DFT results

Task: estimate the r2SCAN+rVV10//rev-vdW-DF2 result for the reaction N2H4* → 2 NH2* on Ir(111) precovered with 1.9 hfac per nm² (1.61 nm² cell, hfac: hexafluoroacetylacetonate) (remark: not checked against measurements; the layer rearranges into a higher form than its reference, and a lower one may exist).
Answer: energy of reaction with all species adsorbed separately -0.90 eV

Q: What does PBE0-D3(BJ) on r2SCAN+rVV10 geometries give for the reaction Al-O + NH3 → Al-NH2 + H-O of one molecule with one Al-O bond in LaAlO3 glass (minimum over the sampled bonds of this type) (remark: the same calculation in r2SCAN+rVV10 missed its lab check on reaction energies; a learned potential made the glass; the search is unsure in glasses with a metal)?
A: The E(product) − E(empty glass) − E(free molecule) is -0.27 eV.

Task: estimate the rev-vdW-DF2//r2SCAN+rVV10 result for the ligand transfer F* + AlCl2(CH3) → Cl* + AlFCl(CH3), which hands Cl to a top La atom (originally bonded to 9 F) on (0001)-oriented LaF3 surface (periodic surface cell, 1.33 nm² in area) (remark: not checked against measurements; other bonds change too).
Answer: overall reaction energy, separated reactants to separated products -0.31 eV, final-state energy before desorption, relative to the separated reactants -2.41 eV and E_des of the gaseous product 2.10 eV

Q: What does optB88-vdW//rev-vdW-DF2 give for the reaction iPr-amd* → CH3CH(CH3)NC(CH3)N* + CH3CHCH3* on Al/Cu-terminated θ-CuAl2(101) (iPr-amd: N,N'-diisopropylacetamidinate) (remark: not checked against measurements)?
A: The energy of reaction with all species adsorbed separately is -0.50 eV.

Task: estimate the r2SCAN+rVV10 result for the reaction O-H* + V(NEtMe)4 → O-V(NEtMe)3* + HNEtMe (first ligand exchange) on α-cristobalite SiO2(101) with 4.9 Q3 silanols (single Si-OH) per nm² (slab model with a 1.63 nm² lateral cell) (remark: not checked against measurements; other bonds change too).
Answer: reaction energy ΔE, separated reactants → separated products -1.32 eV, product-complex energy relative to the separated reactants (products adsorbed, not yet desorbed) -1.97 eV and product desorption energy 0.65 eV

Q: What does r2SCAN on r2SCAN+rVV10 geometries give for the reaction Si-N + HCl → Si-Cl + H-N of one molecule with one Si-N bond in Hf2Si2O5N2 glass (one representative bond, length 1.7 Å, reacting Si center with 2 O and 2 N neighbors, departing N with 3 Si at 122° and 123° relative to the bond) (remark: the same calculation in r2SCAN+rVV10 missed its lab check on reaction energies; a learned potential made the glass; other bonds change too; the search is unsure in glasses with a metal; the molecule splits at another bond first)?
A: The E(product) − E(empty glass) − E(free molecule) is 3.18 eV.

Q: What does RPBE//rev-vdW-DF2 give for the elementary reaction HfI4(ads) + SiCl3(ads) → HfI3(ads) + SiCl3I(ads) on the Si-terminated (210) surface of HfSi in the b < c < a setting (remark: this method puts whole depositions too far uphill; an adsorbate has partly split)?
A: The energy of reaction with all species adsorbed separately is 0.85 eV.

Task: estimate the RPBE//rev-vdW-DF2 result for adsorbed SiCl2OCH(CH3)2 splitting into adsorbed CH3CH(CH3)O and SiCl2 on the C54-TiSi2(131) slab (Si/Ti-terminated, axes a < b < c) (remark: not checked against measurements).
Answer: energy of reaction with all species adsorbed separately -0.79 eV